rhombohedral MgMo6S8 (R-3) by DFT (r2SCAN) -> interband ε2 (0.5 eV) 14, interband ε2 (0.75 eV) 4.3, interband ε2 (1 eV) 3.4, interband ε2 (1.25 eV) 3.7, interband ε2 (1.5 eV) 2.3, interband ε2 (2 eV) 16
orthorhombic Ag2ZnGa3 (Pmm2) by DFT (r2SCAN) -> interband ε2 (0.5 eV) 168, interband ε2 (0.75 eV) 116, interband ε2 (1 eV) 62, interband ε2 (1.25 eV) 44, interband ε2 (1.5 eV) 32, interband ε2 (2 eV) 19
Ca2PtSn3 (Cm) by DFT (r2SCAN) -> interband ε2 (3 eV) 15, interband ε2 (5 eV) 6.1
tetragonal Ta2FeRh (P4/mmm) by DFT (r2SCAN) -> interband ε2 (0.5 eV) 81, interband ε2 (0.75 eV) 55, interband ε2 (1 eV) 48, interband ε2 (1.25 eV) 39, interband ε2 (1.5 eV) 28, interband ε2 (2 eV) 20
orthorhombic LaIrAuAl5 (Imm2) by DFT (r2SCAN) -> interband ε2 (3 eV) 13, interband ε2 (5 eV) 8.4
monoclinic Au8In2Al (C2/m) by DFT (r2SCAN) -> interband ε2 (0.5 eV) 139, interband ε2 (0.75 eV) 80, interband ε2 (1 eV) 48, interband ε2 (1.25 eV) 30, interband ε2 (1.5 eV) 21, interband ε2 (2 eV) 11
tetragonal LaNiAuSn2 (P4/nmm) by DFT (r2SCAN) -> interband ε2 (0.5 eV) 39, interband ε2 (0.75 eV) 35, interband ε2 (1 eV) 24, interband ε2 (1.25 eV) 17, interband ε2 (1.5 eV) 17, interband ε2 (2 eV) 16
monoclinic LaMg3Ir2 (C2/m) by DFT (r2SCAN) -> interband ε2 (0.5 eV) 60, interband ε2 (0.75 eV) 55, interband ε2 (1 eV) 41, interband ε2 (1.25 eV) 31, interband ε2 (1.5 eV) 26, interband ε2 (2 eV) 22
Mg3RhIn2 (Cmmm) by DFT (r2SCAN) -> interband ε2 (0.5 eV) 114, interband ε2 (0.75 eV) 77, interband ε2 (1 eV) 44, interband ε2 (1.25 eV) 30, interband ε2 (1.5 eV) 25, interband ε2 (2 eV) 14
orthorhombic Ti3Ir2Si3 (Cmcm) by DFT (r2SCAN) -> interband ε2 (3 eV) 15, interband ε2 (5 eV) 11
ScCuIn5 (P4/mmm) by DFT (r2SCAN) -> interband ε2 (0.5 eV) 74, interband ε2 (0.75 eV) 68, interband ε2 (1 eV) 38, interband ε2 (1.25 eV) 38, interband ε2 (1.5 eV) 34, interband ε2 (2 eV) 28
hexagonal MgNi2Sn (P63/mmc) by DFT (r2SCAN) -> interband ε2 (3 eV) 15, interband ε2 (5 eV) 10
cubic Zr6PdGa (Pm-3) by DFT (r2SCAN) -> interband ε2 (3 eV) 10, interband ε2 (5 eV) 7.2
monoclinic La3Ir2Ga4 (C2/m) by DFT (r2SCAN) -> interband ε2 (3 eV) 14, interband ε2 (5 eV) 8.7
hexagonal ordered Hf0.75Zr0.25N (P63/mmc) by DFT (r2SCAN) -> interband ε2 (0.5 eV) 92, interband ε2 (0.75 eV) 94, interband ε2 (1 eV) 65, interband ε2 (1.25 eV) 33, interband ε2 (1.5 eV) 23, interband ε2 (2 eV) 10
hexagonal TaNb2B6 (P6/mmm) by DFT (r2SCAN) -> interband ε2 (0.5 eV) 59, interband ε2 (0.75 eV) 32, interband ε2 (1 eV) 24, interband ε2 (1.25 eV) 19, interband ε2 (1.5 eV) 17, interband ε2 (2 eV) 18
orthorhombic CuPd2S4 (Cmmm) by DFT (r2SCAN) -> interband ε2 (0.5 eV) 8.2, interband ε2 (0.75 eV) 12, interband ε2 (1 eV) 19, interband ε2 (1.25 eV) 22, interband ε2 (1.5 eV) 23, interband ε2 (2 eV) 23
orthorhombic Mo12AlGe3 (Pmmm) by DFT (r2SCAN) -> interband ε2 (3 eV) 25, interband ε2 (5 eV) 12
tetragonal Mg14ZnIn (P4/mmm) by DFT (r2SCAN) -> interband ε2 (0.5 eV) 118, interband ε2 (0.75 eV) 84, interband ε2 (1 eV) 52, interband ε2 (1.25 eV) 38, interband ε2 (1.5 eV) 21, interband ε2 (2 eV) 9.1
tetragonal EuYRh2B2N2 (P4mm) by DFT (r2SCAN) -> interband ε2 (0.5 eV) 32, interband ε2 (0.75 eV) 22, interband ε2 (1 eV) 14, interband ε2 (1.25 eV) 13, interband ε2 (1.5 eV) 15, interband ε2 (2 eV) 11
monoclinic CaRh3 (C2/m) by DFT (r2SCAN) -> interband ε2 (3 eV) 12, interband ε2 (5 eV) 5.7
tetragonal Sn (I41/amd) by DFT (r2SCAN) -> interband ε2 (3 eV) 5.6, interband ε2 (5 eV) 2.7
rhombohedral LaGdO2 (R-3m) by DFT (r2SCAN) -> interband ε2 (0.5 eV) 48, interband ε2 (0.75 eV) 59, interband ε2 (1 eV) 34, interband ε2 (1.25 eV) 28, interband ε2 (1.5 eV) 15, interband ε2 (2 eV) 6.3
Nb3Co4B7 (Cmcm) by DFT (r2SCAN) -> interband ε2 (0.5 eV) 80, interband ε2 (0.75 eV) 52, interband ε2 (1 eV) 43, interband ε2 (1.25 eV) 34, interband ε2 (1.5 eV) 31, interband ε2 (2 eV) 23
orthorhombic LaAuZn2 (Cmcm) by DFT (r2SCAN) -> interband ε2 (3 eV) 9.8, interband ε2 (5 eV) 6.5
orthorhombic Ca2Ag4Al3 (Cmce) by DFT (r2SCAN) -> interband ε2 (0.5 eV) 113, interband ε2 (0.75 eV) 70, interband ε2 (1 eV) 48, interband ε2 (1.25 eV) 33, interband ε2 (1.5 eV) 24, interband ε2 (2 eV) 13
rhombohedral Y2Pt6CuB (R-3m) by DFT (r2SCAN) -> interband ε2 (3 eV) 12, interband ε2 (5 eV) 7.4
tetragonal Mg4AuSn3 (P4/mmm) by DFT (r2SCAN) -> interband ε2 (3 eV) 8.2, interband ε2 (5 eV) 3.0
orthorhombic TaNbPt (Fmm2) by DFT (r2SCAN) -> interband ε2 (0.5 eV) 53, interband ε2 (0.75 eV) 45, interband ε2 (1 eV) 38, interband ε2 (1.25 eV) 32, interband ε2 (1.5 eV) 27, interband ε2 (2 eV) 32
trigonal Ba3Ca2Mg2Au4 (P-3m1) by DFT (r2SCAN) -> interband ε2 (3 eV) 1.8, interband ε2 (5 eV) 5.7
cubic Ca3MgO (Pm-3m) by DFT (r2SCAN) -> interband ε2 (3 eV) 6.3, interband ε2 (5 eV) 2.2
tetragonal Ca8As5S (I-4) by r2SCAN+rVV10 -> interband ε2 (0.5 eV) 17, interband ε2 (0.75 eV) 4.8, interband ε2 (1 eV) 3.1, interband ε2 (1.25 eV) 1.9, interband ε2 (1.5 eV) 0.68, interband ε2 (2 eV) 0.13